At the HSE06 level, scandium incorporated on the lanthanum sublattice (Sc_La) in hexagonal lanthanum oxide (charge -1, spin 1/2, about Cs symmetry, nucleus: La with 7 O at 2.36 to 2.84 Å, 5.34 Å from the atom with the most spin) (remark: the cell is far too small for this state) shows a net spin on the atom (in its Voronoi cell) of 0.061 electrons, a net p spin on the atom (in its PAW sphere) of 0.002 electrons, a net d spin on the atom (in its PAW sphere) of 0.025 electrons and a net f spin on the atom (in its PAW sphere) of 0.007 electrons.

According to RPBE ΔSCF on r2SCAN+rVV10 geometries, a C atom (bonded to 3 H, and to Ir of the surface) of intact adsorbed CH3 on O-covered Ir(111) (0.25 ML, fcc sites, 2×2) (coverage 0.98 per nm²) (remark: not checked against measurements) has a core-level C 1s binding-energy shift (relative to C bonded to 4 H in gaseous CH4, after adding the adsorbate-free surface's work function) of -2.87 eV.

According to LAK ΔSCF on r2SCAN geometries, an N atom (bonded to 5 Ta at 2.02 to 2.46 Å; 3.5 Å from the defect's centre; in the electrode's outer plane) at Al on Hf's site (3.2 Å into the monoclinic HfO2(001) from the electrode's outer plane) in a stack of TaN(001)/m-HfO2(001)/TaN(001) MIM structure (remark: atoms' shifts narrowly missed their lab check; one small model of the interface; the stack has a lower, rebuilt form; includes a wider rearrangement of the stack; atoms move off their sites) has a core-level N 1s binding-energy shift (relative to the same atom without the defect) of -0.49 eV.

According to r2SCAN+rVV10, layered hexagonal GaN co-doped with 12.5 cat% Zn and 4.17 cat% W, held flat (stress-free, one quasi-random Ga40Zn6W2N48 cell) (remark: not checked against measurements) has an energy relative to the wurtzite phase of 368.4 meV per formula unit.

According to LAK on r2SCAN geometries, an O atom (bonded to 2 In and 2 Zn at 1.96 to 2.16 Å) in non-crystalline In-Zn oxide of metal composition In:Zn = 1:2 (defect-free, quenched sample 3) (remark: such values missed their lab check; a learned potential made the glass) has a quadrupole coupling C_Q of ¹⁷O of 1.71 MHz.

At the HSE06 ΔSCF on r2SCAN+rVV10 geometries level, a C atom (bonded to 3 H and Al; one of 2 alike) of intact adsorbed AlMe2(OiPr) on clean monoclinic ZrO2(-111) surface (coverage 0.75 per nm²) (remark: not checked against measurements) shows a core-level C 1s binding-energy shift (relative to C bonded to 3 H and Al in gaseous AlMe2(OiPr)) of -1.00 eV.

At the rev-vdW-DF2 level, solid Ru(GeCl3)2(CO)4 (molecular crystal, space group P21/c, 2 formula units per primitive cell) shows a density of 2.543 g/cm³, a lattice constant along the unique axis of 10.080 Å and a lowest optical phonon wavenumber at Γ of 27 cm-1.

According to optB88-vdW//rev-vdW-DF2, atomic O adsorbed on Ru(0001) precovered with 1.3 hfac per nm² (1.59 nm² cell, hfac: hexafluoroacetylacetonate) (remark: the same calculation in rev-vdW-DF2 missed its lab check on clean surfaces) has a formation energy (against H2O(g) and H2(g)) of -0.76 eV.